Formula; System; Functional; Remark; Solution energy (taking up monoclinic HfO2 and giving off monoclinic ZrO2) [eV per Hf]; E_vac offset change vs. undoped film (dopant-side face − far face) [eV]
unsupported (001) nanosheet comprising 6 cationic layers of m-ZrO₂ (P21/c); 2×1 lateral cell (54 Å²), no adsorbates, 1 substitutional Hf at Zr sites, dopants in cation layer 1 from the surface; r2SCAN on r2SCAN+rVV10 geometries; not checked against measurements; 0.076; 0.04